First-principles data

According to r2SCAN, Nb6AlSb (space group Pm-3) (remark: the magnetic order is undecided) has a net magnetic moment of 0.16 μB per atom.